First-principles data

When H on the O site (next to 1 Fe and 1 Hf) in PbFe₂HfO₆ (space group Amm2) (5.56% H) is calculated with vdW-DF-cx (remark: not the ground state), the net spin magnetic moment per cell is 29 Bohr magnetons and the maximum atom-resolved spin moment is 3.947 Bohr magnetons.
We ran HSE06+D3(BJ) on a neutral In antisite on the S site (site 2 of 4) in ordered In₀.₂₅Ga₀.₇₅S (space group R3m) (32-atom cell) (remark: doubtful) and found that its calculated width of the largest electronic gap close to E_F is 0.515 eV, its net spin magnetic moment per cell is 0.500 Bohr magnetons and its maximum atom-resolved spin moment is 0.061 Bohr magnetons.
We ran PBEsol on a Ta₂Co₂AlSb(110) slab (space group I-42d) (6.1 Å film) and found that its surface formation energy is 2.54 J/m2.
We ran SG4 on MgY₃Ir₂RhZn₂ (space group Amm2) and found that its D(E) averaged from about 0.2 eV below to about 0.2 eV above E_F is 0.530 states/eV per atom.